Simulation summary

When Fe(C3H7NO2)(OH)(H2O)4²⁺ (aq) (octahedral, sextet, ligand bound by 1 carboxyl O, protonated at amine N; ligand, in any protonation state: β-alaninate) is calculated with B3LYP-D4/C-PCM with 12 explicit outer waters, the average Fe–O(carboxyl) bond length is 2.044 angstrom, the mean Fe–O(hydroxo) distance is 1.870 angstrom, the average Fe–OH₂ bond length is 2.095 angstrom, the number of H-bonds donated to outer-shell waters is 9 and the number of solute–outer water hydrogen bonds with the solute as acceptor is 2.

When aqueous [Fe(C2O4)(H2O)4]⁺ (octahedral, sextet, ligand bound by 2 carboxyl O; ligand, in any protonation state: oxalate) is calculated with B3LYP-D4/C-PCM with 12 explicit outer waters, the average Fe–O(carboxyl) bond length is 2.001 angstrom, the average Fe–OH₂ bond length is 2.062 angstrom, the number of H-bonds donated to outer-shell waters is 8 and the number of solute–outer water hydrogen bonds with the solute as acceptor is 4.